Compound  Space group  System  Functional  Remark  Result
V2O3  C2/m  -  r²SCAN  -  density of states within about 0.2 eV of the Fermi level 0.593 states/eV per atom
cubic perovskite BaRuO3  Pm-3m  -  r²SCAN  -  energy of formation -2.1 eV per atom
Ba2Ag6In  P-3m1  -  TM  -  density of states within about 0.2 eV of the Fermi level 0.491 states/eV per atom
Sc4MnPd2Zn  R-3m  -  r²SCAN  -  bulk modulus 108 GPa
GdCoAl5  P4/mmm  -  PBEsol+U+SOC  -  density of states within about 0.2 eV of the Fermi level 0.272 states/eV per atom; largest spin moment on one atom 6.870 μB; largest orbital moment on one atom, in size 0.003 μB
Sn2Si5C  I-4  +1.2% biaxial strain parallel to (001)  r²SCAN  -  lattice constant a 5.549 Å; lattice constant c 10.45 Å; density 4.024 g/cm³; mean distance to the nearest neighbour 2.168 Å; shortest distance from Si to its first shell of neighbours 1.951 Å; longest distance from Si to its first shell of neighbours 2.364 Å
CaPb2S3  P-3m1  on the lattice of CaSn2S3  GGA-PBEsol  -  bulk modulus 73 GPa
cubic Pb2ScTaO6  Fm-3m  -  GGA-PBEsol  -  calculated smallest direct gap 2.530 eV
Zr2CoNiSb2  P-4m2  -  r²SCAN  -  energy of formation -0.7 eV per atom
Hf4CO  I41md  -  HSE  -  volume 16 Å³ per atom
BaSrRhGe  R3m  -  r²SCAN  -  lattice constant a 4.345 Å; lattice constant c 25.88 Å; density 4.717 g/cm³; mean distance to the nearest neighbour 2.886 Å; shortest distance from Ge to its first shell of neighbours 2.509 Å; longest distance from Ge to its first shell of neighbours 2.509 Å
Hf2MoSe3Te3  P3m1  -  r²SCAN  -  density of states within about 0.2 eV of the Fermi level 0.290 states/eV per atom
CrBi4Te7  C2/m  +1.6% (010) biaxial strain, out-of-plane dimension fixed  r²SCAN  -  density of states within about 0.4 eV of the Fermi level 0.170 states/eV per atom; spin polarisation near the Fermi level 84.61 %; largest spin moment on one atom 3.853 μB; energy relative to the unstrained cell 2.798 meV/atom; mean in-plane stress, positive in tension 0.770 GPa
Ni2GeSi  P4/nmm  -  PET-OMat-S (machine-learned potential)  -  energy of formation -0.3 eV per atom
Pd2BiTe3  P-3m1  -  PET-OMat-S (machine-learned potential)  -  energy of formation -0.3 eV per atom
CaPt2GaSi  P4/nmm  -  MACE-MPA-0 (machine-learned potential)  -  energy of formation -1.0 eV per atom
Zr3NbAl2C2  P3m1  -  MACE-MPA-0 (machine-learned potential)  -  energy of formation -0.7 eV per atom
Ni5Al6  Immm  -  r²SCAN  -  lattice constant a 3.999 Å; lattice constant b 5.760 Å; lattice constant c 11.93 Å; density 5.505 g/cm³; mean distance to the nearest neighbour 2.451 Å
TaP  Fm-3m  -  mBEEF  -  energy of formation -0.3 eV per atom
Y2S2Se  C2  -  GGA-PBEsol  -  volume 26 Å³ per atom
MnFe2Pt9  P4/mmm  -  r²SCAN  not the ground state  bulk modulus 240 GPa
La2Sc4As2S  Cm  -1.6% biaxial strain parallel to (001)  HSE  -  volume 24 Å³ per atom
HFeOSe  Pm  -  r²SCAN  -  density of states within about 0.2 eV of the Fermi level 0.220 states/eV per atom; largest spin moment on one atom 3.835 μB
CdRhH6  R-3  -  HSE  -  density of states within about 0.2 eV of the Fermi level 0.075 states/eV per atom